{"formula": "La3SbSe2", "sg": "Immm", "xc": "HSE06 with spin-orbit coupling", "decrease in the HSE06 bandgap on including SOC [eV]": 0.00}